Within HSE06 hybrid DFT, La2CuGeN (space group P21/m, No. 11) is found to have a theoretical band gap of 0.00 eV.
Rh2BiSb (space group P21/c, No. 14) was studied in r2SCAN meta-GGA (remark: metallic, and in good metals electrons carry most of the heat), where its bulk over shear modulus equals 2.81, its longitudinal sound speed equals 4.20 km/s, its transverse sound speed equals 2.06 km/s, its mean sound speed equals 2.32 km/s, its Debye temperature equals 254 K and its minimum lattice thermal conductivity equals 0.63 W/(m K).
MnPd14Ge (space group Amm2, No. 38) was studied in r2SCAN meta-GGA, where its largest spin moment within a sphere equals 4.10 μB.
Within r2SCAN meta-GGA, LaY2Cu (space group P4mm, No. 99) is found to have a magnetisation of 0.16 T and a spin polarisation at Fermi level of -3 %.
Within r2SCAN meta-GGA, Y4HfCo5 (space group P4/mmm, No. 123) is found to have a nearest neighbours (Hf–Co) of 2.74 Å and a nearest neighbours (Y–Co) of 2.88 Å.
Within r2SCAN meta-GGA, Ra2CaRuO6 (space group Fm-3m, No. 225) is found to have a mean Bader charge (Ra) of 1.63 e, a mean Bader charge (Ca) of 1.56 e, a mean Bader charge (Ru) of 2.24 e and a mean Bader charge (O) of -1.18 e.
Within r2SCAN meta-GGA, PrBiCu2O2S2 (space group P4mm) is found to have a distance to the next valence band of 0.00 eV.
Within HSE06 hybrid DFT, MnVS3 (space group P21/m, No. 11) is found to have a theoretical band gap of 0.00 eV.
Within r2SCAN meta-GGA, CaAu6In2 (space group C2/m, No. 12) is found to have an absorption of a small sphere in water (400 to 700 nm) of 17 μm²/μm³ and an absorption of a small sphere in water (700 to 1350 nm) of 3.3 μm²/μm³.
RbNaCe2S4 (space group Imma, No. 74) was studied in r²SCAN+rVV10, where its mean electron mass equals 0.99 m_e.
Cs3NiBr5 (space group C2/m, No. 12) was studied in r²SCAN+U+rVV10, where its volume equals 37.6 Å³/atom.
Within r²SCAN+rVV10, Y5Bi4Sb (space group Immm, No. 71) is found to have a nearest neighbours (Y–Sb) of 3.10 Å and a nearest neighbours (Y–Bi) of 3.13 Å.
ZrNi3Si2 (space group C2/m, No. 12) was studied in r2SCAN meta-GGA, where its bulk modulus equals 192 GPa.
Within r²SCAN+rVV10, K6Na3AlSb4 (space group P63/mmc, No. 194) is found to have a hole mass (in the ab plane) of 12 m_e and a hole mass (along c) of 0.35 m_e.
Within r²SCAN+rVV10, SiP4H8 (space group P21/c, No. 14) is found to have an electron density of states mass of 3.5 m_e, an effective density of conduction states at 300 K of 1.6e+20 per cm³, a distance to the next conduction band of 0.00 eV, a hole mass of 3.4 m_e, a hole density of states mass of 6.1 m_e and an effective density of valence states at 300 K of 3.8e+20 per cm³.
Within r2SCAN meta-GGA, Hf2CoAs2 (space group P63/mmc, No. 194) is found to have a unscreened plasma energy of free electrons of 2.77 eV, a least unscreened plasma energy over polarisations of 2.43 eV, a lowest plasmon of 19.88 eV, a sunlight absorbed by an opaque piece of 46 %, a daylight through a 10 nm film of 22 % and a width of hyperbolic range of 0.00 eV.